| formula | case | method | remark | result |
|---|---|---|---|---|
| β-Si3N4(0001) with 6.0 NH2 and 6.0 NH per nm² | band of the antisymmetric N-H stretch of NH2 bonded to Hf (3 modes per cell) at the reacting site after the step N-HfCl(NH2)2* + NH3 → N-Hf(NH2)3* + HCl (earlier: HfCl4 binds at N-H and loses Cl as HCl, then NH3 replaces the grafted group's Cl with NH2, releasing HCl (twice)), 1.5 nm² cell | r²SCAN+rVV10 | such values missed their lab check in r2SCAN+rVV10; the product may have lower forms | intensity-weighted band centre (harmonic) 3566 cm^-1; anharmonic wavenumber ν̃_anh (Morse approximation) 3406 cm^-1; harmonic freq. (deuterated, H → D) 2625 cm^-1 |
| otherwise H-passivated (110) surface of Si | band of the Si-H stretch of SiH bonded to three Si (one mode per cell) beside the reacting site before the step SiH3CH3(g) → SiH2CH3* + H* (at two bonded surface atoms (bare Si and bare Si)), cell area 1.3 nm² | DFT-PBEsol | - | harmonic normal-mode frequency 2091 cm^-1 |